Simulation summary

Within r²SCAN, for its lowest face, L21 Ru$_{2}$FeSi is found to have a γ$_{s}$ of 2.49 J/m^2 and a work function of 4.66 eV.
indium monosulfide (I4/mmm, no. 139) was studied in r²SCAN+rVV10, for its lowest face, where its γ$_{s}$ equals 0.45 J/m^2 and its ionisation potential (IP) of the facet equals 4.87 eV.
Sr$_{2}$Ni$_{2}$GeN (Immm, no. 71) was studied in r²SCAN+rVV10, for its lowest face, where its γ$_{s}$ equals 0.85 J/m^2 and its work function equals 2.53 eV.
Within r²SCAN, for its lowest face, Ca$_{5}$In$_{3}$ (I4/mcm, no. 140) is found to have a γ$_{s}$ of 0.58 J/m^2 and a work function of 3.07 eV.